Simulation summary

crystal	symmetry	system	method	remark	result	measured
LaO2	I4/mmm	on the lattice of LaN2	hybrid DFT (HSE06)	-	calculated electronic band gap 0.00 eV	-
hexagonal Ga2AgMg6	P-62m	-	MS-B86bl	-	mean density of states in a window of roughly ±0.2 eV centred on E_F 0.366 states/eV per atom	-
tetragonal CuNiRu	P4mm	-	BEEF-vdW	-	net spin moment 0.11 Bohr magnetons per atom	-
orthorhombic Pt2CsFr3H4	Amm2	+1.5% isotropic strain within the (100) plane	hybrid DFT (HSE06)	-	volume per atom 28.8 A^3/atom	-
monoclinic Ga3AuCa2	Cm	-	DFT (PBEsol)	-	bulk elastic modulus 64 GPa	-
tetragonal Zn2CuAg	I4/mmm	-	DFT (PBEsol)	-	frequency of the lowest Γ-point optical mode (negative values denote imaginary frequencies) 97.67 cm-1; phonon-induced electrical resistivity parallel to the basal plane at 300 K 4.315 μΩ cm; phonon-limited electrical resistivity ρ_c at 300 K 4.527 μΩ cm; λ_e-ph 0.322; electron MFP at 300 K 17.86 nm	-
cassiterite (SnO2)	-	+2.4% strain applied along the [001] axis	GW (G0W0@r²SCAN)	-	calculated electronic band gap 2.73 eV	unstrained SnO2 (rutile, P42/mnm): band gap = 3.54 eV (298 K, direct)
Sn2Ge3Se6	C2	-	r²SCAN+rVV10	-	mean density of states in a window of roughly ±0.4 eV centred on E_F 0.303 states/eV per atom	-
tetragonal GaPdRuHf	I-4m2	-	hybrid DFT (HSE06)	without LO-TO splitting	highest optical phonon frequency at Γ 196 cm-1	-
triclinic Zr3STe3Se2	P1	-	HSE06+D3(BJ)	-	calculated electronic band gap 0.00 eV	-
monoclinic ZnLi2SiS2Te2	C2	-	B3LYP	-	calculated min. direct gap 2.984 eV; G_Hill 20.16 GPa; Hill Young's modulus E_H 50.99 GPa; ν_VRH 0.264; v_L (polycrystal) 4.170 km s⁻¹; transverse wave speed c_T in a polycrystalline solid 2.360 km s⁻¹	-
orthorhombic InHf2B2	Cmmm	-	DFT (r2SCAN)	-	density 11.04 g/cm^3; ⟨d_NN⟩ 2.271 Å; lattice constant a 3.113 Å; b-axis length 14.23 Å; c 3.352 Å; avg. NN distance at the Hf site (6 neighbors) 2.468 Å	-
NbH	Cccm	-	vdW-DF3-opt2	-	E_form -0.27 eV atom⁻¹	-
monoclinic Hf2Al2O7	C2/m	-	DD-r²SCANH	-	calculated electronic band gap 6.74 eV	-
orthorhombic RuMn	Pmma	-	PET-OMat-S (machine-learned potential)	-	maximum phonon frequency at Γ (simulation cell) 260.8 cm-1	-
monoclinic SnZn2Te2Se2	P2	-	r²SCAN+D3(BJ)-ATM	-	volume per atom 28.4 A^3/atom	-